Computed values

* (010) PtPdRb₂O₄ surface [Amm2], 7.3 Å thick layer: HSE06 calculated band gap 0.0 eV
* AlCuNiIr, (110)-cut slab, thickness ~8 Å, Pt replacing the outermost Al atoms: HSE06 calculated band gap 0.0 eV
* ZnNaKSe₂, (001)-cut slab, ~8 Å thick, indexed on the ordered crystal's axes: HSE06 calculated band gap 2.9 eV
* NbS₂ [R3m], nanosheet, 1-layer-thick film: HISS calculated band gap 0.0 eV; vs expt.: bulk NbS2 (2H, P63/mmc): band gap = 0 eV (a metal, no gap)
* RhCo4Ga5 [P4/mmm], (110) surface, 6.1 Å film: PBEsol calculated band gap 0.0 eV
* Au₃Co₂Ti₃ [P6̄2m]: HSE06 calculated band gap 0.0 eV
* Sc6As2S [C2/m]: HSE06 calculated band gap 0.0 eV
* LiCl, (110)-cut slab, thickness ~12 Å, Na replacing the outermost Li atoms: N12-SX calculated band gap 4.2 eV
* (112̄0) Pb₂O₃ surface [R3̄], 5.8 Å thick layer: PBEsol calculated band gap 1.1 eV
* ordered Al₀.₅Ga₀.₅BiO₄ [Immm]: vdW-DF3-opt2 (remark: doubtful: the gap is so narrow that the bands may be crossed or inverted) calculated band gap 0.1 eV
* TaGeSb, (100)-cut slab, around 7 Å in thickness, indices relative to the ordered structure's axes, outermost Ta exchanged for V: LDA calculated band gap 0.0 eV
* Al₄NiPtRu₂ [Pmm2]: LDA calculated band gap 0.0 eV
* (001) GaBiO₃ surface [P2₁/c], 15.1 Å thick layer: r2SCAN+rVV10 calculated band gap 3.3 eV
* Sn₄Rh₃ [P1̄]: PBEsol calculated band gap 0.0 eV
* GaO, (110) film, about 9 Å thick, with In for the outermost Ga: LDA (remark: doubtful: a missing or small moment may come from starting with too little spin, or none) calculated band gap 0.0 eV
* GaFe₅V₄ [P4/mmm]: PBEsol calculated band gap 0.0 eV
* Ag₃Rb₂CsAs₂ [R3̄m]: DSH calculated band gap 2.3 eV
* (100) Ag₂Mg₅Ca surface [Immm], 5.4 Å thick layer: r2SCAN calculated band gap 0.0 eV
* (110) Co₅Zr₄Sc surface [P4/mmm], 8.9 Å thick layer: HSE06 calculated band gap 0.0 eV
* (112̄0) GaPt₂Y surface [P6₃/mmc], 10.8 Å thick layer: r2SCAN calculated band gap 0.0 eV
* (100) Tl₂MgSiSe₄ surface [I4̄2m], 7.9 Å thick layer: AM05 calculated band gap 1.0 eV
* Ga₃In₃PAs₅ [P1]: PBEsol+D3(BJ) calculated band gap 0.0 eV
* SrPd2Si2 [I4/mmm]: HSEsol calculated band gap 0.0 eV
* AuK₄Br₂Cl [P2/m]: MN12-SX calculated band gap 3.5 eV